compound & space group & method & size of the spin moment per protactinium atom with spin-orbit interaction included [Bohr magnetons] \\
\hline
trigonal Pa$_2$N$_2$S & P$\bar{3}$m1, no. 164 & r2SCAN & 0.18 \\